Simulation summary

r²SCAN predicts that a MgNi$_{2}$Ga(110) slab (P4/mmm, No. 123) (slab thickness = 6.2 Å) has a surface energy of 1.32 J/m^2.
r²SCAN gives a SrNi$_{2}$Ge(11$\bar{2}$0) slab (R$\bar{3}$m, No. 166) (slab thickness = 4.1 Å) a surface energy of 1.19 J/m^2.
HSE gives a Zr$_{4}$N$_{5}$(100) slab (I4/m, No. 87) (slab thickness = 10.8 Å) (remark: doubtful: it includes the strain energy of another functional's geometry) a surface energy of 1.38 J/m^2.
EAM (force field) gives a TaNiCu(11$\bar{2}$0) slab (P$\bar{6}$m2, No. 187) (slab thickness = 10.3 Å) a surface energy of 1.75 J/m^2.
r2SCAN+rVV10 gives the (001) surface of rock-salt YSe (Fm-3m) (14.2 Å film) (remark: doubtful: it includes the strain energy of another functional's geometry) a surface energy of 0.63 J/m^2.
optPBE-vdW predicts that a Hf$_{3}$Au$_{2}$CuAl$_{3}$(10$\bar{1}$0) slab (P$\bar{6}$2m, No. 189) (slab thickness = 17.5 Å) (remark: doubtful: it includes the strain energy of another functional's geometry) has a surface energy of 1.85 J/m^2.
r2SCAN+rVV10 gives the (100) surface of Co2ZrGe2 (I4/mmm) (5.7 Å film) a surface energy of 2.55 J/m^2.
HSE predicts that an Y$_{3}$ScIr$_{4}$(110) slab (P4/mmm, No. 123) (slab thickness = 6.9 Å) (remark: doubtful: it includes the strain energy of another functional's geometry) has a surface energy of 1.69 J/m^2.
r²SCAN predicts that a Sn$_{2}$Si$_{3}$C$_{2}$Ge$_{3}$(100) slab (I$\bar{4}$m2, No. 119) (slab thickness = 7.5 Å) (remark: doubtful: it includes the strain energy of another functional's geometry) has a surface energy of 1.05 J/m^2.
r²SCAN predicts that a Ge$_{5}$Si$_{3}$C$_{2}$(010) slab (Imm2, No. 44) (slab thickness = 5.4 Å) has a surface energy of 1.05 J/m^2.
mBEEF predicts that a SrWO$_{4}$(110) slab (Cmc2$_{1}$, No. 36) (slab thickness = 11.2 Å) (remark: doubtful: it includes the strain energy of another functional's geometry) has a surface energy of 0.45 J/m^2.
r²SCAN predicts that a ScHfAu$_{4}$(110) slab (P4/mmm, No. 123) (slab thickness = 7.5 Å) has a surface energy of 1.30 J/m^2.